Computed values

Calculations on rhombohedral KCu4P3 (No. 166) with DFT (LDA) yield a ΔHf of -0.06 eV/atom.
With hybrid DFT (HSE06), we obtain for cubic ScLaCuGa (No. 216) a stiffness matrix element C44 of 30.20 GPa, a Poisson's ratio from the Hill-averaged bulk and shear moduli of 0.308, a speed of sound (longitudinal, polycrystalline) of 4.243 km s⁻¹, a transverse elastic wave velocity in the polycrystal of 2.233 km s⁻¹ and a Debye temperature ΘD from the average sound velocity of 263.7 K.
With DFT (r2SCAN), we obtain for trigonal Cu2NiO2 (No. 164) (remark: without LO-TO splitting) an ω_max(Γ) of 415 cm^-1.
With CHGNet 0.3.0 (machine-learned potential), we obtain for orthorhombic SnCSi (No. 44) ((001) plane strained biaxially by +2.4%) a mean atomic volume of 17.6 A^3/atom.
Calculations on rhombohedral SnPbO3 (No. 146) with DFT (r2SCAN) yield a one-third of the trace of the high-frequency dielectric tensor of 4.610 and a directionally averaged long-wavelength refractive index of 2.147.
With DFT (LDA), we obtain for orthorhombic MgY2Ir2 (No. 71) (at 1.5 GPa) a density of states within about 0.2 eV of the Fermi energy of 0.474 states/eV per atom.
Calculations on tetragonal Sc3InN4 (No. 123) with HSEsol yield a calculated direct band gap of 1.299 eV.
Calculations on SnGe (Pmma) with DFT-PBEsol (remark: without LO-TO splitting) yield an ω_max(Γ) of 230 cm^-1.